Simulation summary

Q: What does rev-vdW-DF2 give for an interstitial fluorine impurity just beneath the (10-10) face of ruthenium (1.4 F atoms/nm², most stable site 2.15 to 4.3 Å deep)?
A: The height of F above the clean surface's top atoms is -3.49 Å, the distance from F to the nearest Ru is 1.97 Å and the Bader charge of F is -0.70 e.

Task: estimate the rev-vdW-DF2 result for the transition-state structure for F diffusing into ScSi(010) (Sc termination) (axes c < a < b, the most weakly bound atom of an adsorbed layer of 5.2 F atoms/nm² (3 per cell), with the others left on the surface, between its most stable site on the surface and that up to 2.15 Å deep) (remark: the saddle leads to a state with another adatom moved).
Answer: height of F above the clean surface's top atoms -0.70 Å, distance from F to the nearest Sc 1.93 Å, distance from F to the nearest other F of the layer 3.82 Å and Bader charge of F -0.85 e